First-principles data

* spinel nickel germanate, at a pressure of 12 GPa: PBEsol+DMFT maximum PM-phase persistent d-shell moment 1.860 μ_B, max. instantaneous d moment 1.897 μ_B
* monoclinic CrNaS4Ti in Cm, no. 8: PBEsol+DMFT maximum PM-phase persistent d-shell moment 3.052 μ_B, max. instantaneous d moment 3.283 μ_B
* B2 CoTi, strained +2.25% in shear between [001] and [110]: PBEsol+DMFT maximum PM-phase persistent d-shell moment 0.491 μ_B, max. instantaneous d moment 1.626 μ_B, quasiparticle mass enhancement 1.707
* rhombohedral F3Li3MoO3 in R3, no. 146, at a pressure of 6 GPa: PBEsol+DMFT maximum PM-phase persistent d-shell moment 0.017 μ_B, max. instantaneous d moment 1.536 μ_B
* tetragonal AlFe8 in I4/mmm, no. 139: PBEsol+DMFT maximum PM-phase persistent d-shell moment 2.027 μ_B, max. instantaneous d moment 2.471 μ_B
* D019 Fe3Sn in P63/mmc, no. 194: PBEsol+DMFT maximum PM-phase persistent d-shell moment 1.883 μ_B, max. instantaneous d moment 2.380 μ_B, quasiparticle mass enhancement 5.077
* monoclinic Se6Sn2Ti in C2/m, no. 12, -3% biaxial strain parallel to (001): PBEsol+DMFT maximum PM-phase persistent d-shell moment 0.067 μ_B, max. instantaneous d moment 1.443 μ_B, quasiparticle mass enhancement 1.033
* LaRu2GeP in I4mm: PBEsol+DMFT maximum PM-phase persistent d-shell moment 0.020 μ_B, max. instantaneous d moment 1.455 μ_B, quasiparticle mass enhancement 1.073
* rhombohedral PdRh in R-3m, no. 166: PBEsol+DMFT maximum PM-phase persistent d-shell moment 0.216 μ_B, max. instantaneous d moment 1.319 μ_B, quasiparticle mass enhancement 1.273
* trigonal BaF6MnZn in P312, no. 149: PBEsol+DMFT maximum PM-phase persistent d-shell moment 4.921 μ_B, max. instantaneous d moment 4.928 μ_B
* cubic MoV4Zr in F-43m, no. 216: PBEsol+DMFT maximum PM-phase persistent d-shell moment 0.230 μ_B, max. instantaneous d moment 1.885 μ_B, quasiparticle mass enhancement 1.209
* tetragonal Nb2Zn in I4/mcm, no. 140: PBEsol+DMFT maximum PM-phase persistent d-shell moment 0.125 μ_B, max. instantaneous d moment 1.781 μ_B, quasiparticle mass enhancement 1.124
* tetragonal CoSiTa4 in I422, no. 97: PBEsol+DMFT maximum PM-phase persistent d-shell moment 0.141 μ_B, max. instantaneous d moment 1.468 μ_B, quasiparticle mass enhancement 1.067
* CsCl-type rhodium aluminide, under uniaxial strain of -1% in the [110] direction: PBEsol+DMFT maximum PM-phase persistent d-shell moment 0.023 μ_B, max. instantaneous d moment 1.119 μ_B, quasiparticle mass enhancement 1.072
* BaLaNi2P2 in P-3m1, on the lattice of BaLaNi2As2: PBEsol+DMFT maximum PM-phase persistent d-shell moment 0.120 μ_B, max. instantaneous d moment 0.983 μ_B, quasiparticle mass enhancement 1.419
* tetragonal CoPt2Sn in P4/mmm, no. 123, at the lattice parameters of RhPt2Sn: PBEsol+DMFT maximum PM-phase persistent d-shell moment 1.334 μ_B, max. instantaneous d moment 1.753 μ_B, quasiparticle mass enhancement 3.967